According to revTPSS, WFe3Si2 (space group P4/mmm) has a density of states within about 0.2 eV of the Fermi level of 0.471 states/eV per atom.